Computed values

With ωB97X-D3(BJ), we obtain for gaseous LaI3⁻ (doublet, anion of: lanthanum triiodide) a La–I distance (center to ligand) of 2.988 Å and a θ_I-La-I of 120 degrees.